DFT results

crystal & system & functional & remark & isotropic ²⁷Al hyperfine coupling a [MHz] & axial ²⁷Al hyperfine coupling b (A∥ = a + 2b) [MHz] \\
\hline
corundum (Al₂O₃) & N_O–Zn_Al complex, charge 0, spin 1, about C1 symmetry, nucleus: Al with 5 O at 1.84 to 1.96 Å and 1 N at 1.94 Å, 1.94 Å from the atom with the most spin & r2SCAN on HSE06 geometries & the isotropic part lacks core polarization & -15.0 & 2.03 \\
wurtzite AlN & Be_Al–Si_Al complex, charge +1, spin 1/2, about Cs symmetry, nucleus: Al with 4 N at 1.87 to 1.89 Å, 1.89 Å from the atom with the most spin & DD-PBE0 on HSE06 geometries & the isotropic part lacks core polarization & -27.3 & 1.20 \\